First-principles data

We ran r2SCAN on ZnAl2S4 (I41/a) and found that its magnetic moment per atom is 0.0 Bohr magnetons per atom.
When NaGdMnF6 (P3) is calculated with PBE, the magnetic moment per atom is 0.0 Bohr magnetons per atom.
When Cu2MgS2 (P-3m1) is calculated with HSEsol, the magnetic moment per atom is 0.0 Bohr magnetons per atom.
We ran r2SCAN+U on TlCuTiF7 (P-1) and found that its magnetic moment per atom is 0.0 Bohr magnetons per atom.
When PtSi2As2 (C2) is calculated with r2SCAN+rVV10, the magnetic moment per atom is 0.0 Bohr magnetons per atom.
When CaBiO2I (Cmmm) is calculated with r2SCAN+rVV10, the magnetic moment per atom is 0.0 Bohr magnetons per atom.
When K2MnCl6 (Fm-3m) is calculated with PBE, the magnetic moment per atom is 0.0 Bohr magnetons per atom.
When MgIrZn2 (I4/mmm) is calculated with r2SCAN, the magnetic moment per atom is 0.0 Bohr magnetons per atom.
We ran r2SCAN on Re3S2Br5 (R3) and found that its magnetic moment per atom is 0.0 Bohr magnetons per atom.
When Eu2BN2I (R-3m) is calculated with r2SCAN (remark: the magnetic order is undecided), the magnetic moment per atom is 2.3 Bohr magnetons per atom.
When RbPbY4Te4 (R-3m) is calculated with r2SCAN, the magnetic moment per atom is 0.0 Bohr magnetons per atom.
We ran r2SCAN+rVV10 on Cs2SrCaTh2Cl14 (Cmcm) and found that its magnetic moment per atom is 0.0 Bohr magnetons per atom.